First-principles data

HSE06//r2SCAN+rVV10 gives the reaction I(g) → I(surface) on initially clean Si(111)-(2×2) adatom–rest-atom surface after adsorption of 3.9 I atoms per nm² (1.53 nm² surface cell) (remark: r2SCAN+rVV10 missed its lab check on metals; a rebuilt layer, which a real surface needn't reach) an integral reaction energy at this coverage, averaged from zero coverage of -2.93 eV. RPBE//r2SCAN+rVV10 predicts that the reaction H2O(g) → O(surface) + H2(g) on initially bare 4H-SiC(11-20), after adsorbing 14.9 O per nm² (1.07 nm² cell) (remark: r2SCAN+rVV10 missed its lab check on metals; a lower structure may exist; a rebuilt layer, which a real surface needn't reach) has an integral reaction energy at this coverage, averaged from zero coverage of -1.03 eV. RPBE//r2SCAN+rVV10 predicts that the reaction HF(g) → HF(surface, split or whole) on (0001)-oriented GaN with OH (θ = 0.75) and H$_2$O (θ = 0.25) preadsorbed on separate top Ga atoms, plus HF adsorbed at an areal density of 5.7 × 10¹⁴ cm⁻² (1.05 nm² surface cell) (remark: not checked against measurements; a rebuilt layer, which a real surface needn't reach; the polar slab has an unscreened field; the starting surface has a lower form) has an integral reaction energy at this coverage, averaged from zero coverage of -0.95 eV and a coverage-averaged reaction energy, 3.8 nm⁻² → this coverage of -0.53 eV. RPBE//r2SCAN+rVV10 predicts that the reaction H(surface) + 1/2 Br2(g) → Br(surface) + 1/2 H2(g) on diamond(100)-(2×1), with one H on each dimer atom, after replacing 11.9 H per nm² by Br (1.01 nm² surface cell) (remark: r2SCAN+rVV10 missed its lab check on metals; a rebuilt layer, which a real surface needn't reach) has an integral reaction energy at this coverage, averaged from zero coverage of 1.41 eV. HSE06//r2SCAN+rVV10 predicts that the reaction N(surface) + 3 HBr(g) → 3 Br(surface) + NH3(g) on initially clean β-Si$_3$N$_4$(10-10) with 1.5 N/nm² replaced by Br (3 Br per N) (1.32 nm² surface cell) (remark: not checked against measurements; a rebuilt layer, which a real surface needn't reach) has an integral reaction energy at this coverage, averaged from zero coverage of -5.17 eV and a coverage-averaged reaction energy, 0.8 nm⁻² → this coverage of -3.35 eV. r2SCAN+rVV10 gives the reaction 1/2 O2(g) → O(surface) on O-covered ZrN(100) at a coverage of 4.8 O atoms/nm², starting from the clean surface (0.84 nm² surface cell) (remark: not checked against measurements; a rebuilt layer, which a real surface needn't reach) an integral reaction energy at this coverage, averaged from zero coverage of -4.31 eV and a coverage-averaged reaction energy, 2.4 nm⁻² → this coverage of -4.94 eV. rev-vdW-DF2//r2SCAN+rVV10 gives the reaction Cl(g) → Cl(surface) on initially bare Rh(111), after adsorbing 12.1 Cl per nm² (0.75 nm² cell) (remark: r2SCAN+rVV10 missed its lab check; a rebuilt layer, which a real surface needn't reach; r2SCAN+rVV10's magnetism here may be an artefact) an integral reaction energy at this coverage, averaged from zero coverage of -2.81 eV. rev-vdW-DF2//r2SCAN+rVV10 gives the reaction O(surface) + Br2(g) → 2 Br(surface) + 1/2 O2(g) on tetragonal SrTiO$_3$(001) (SrO termination), clean at the outset, after O→Br exchange of 5.0 O per nm² with 2 Br per O removed (1.21 nm² surface cell) (remark: not checked against measurements; a rebuilt layer, which a real surface needn't reach) an integral reaction energy at this coverage, averaged from zero coverage of -0.72 eV.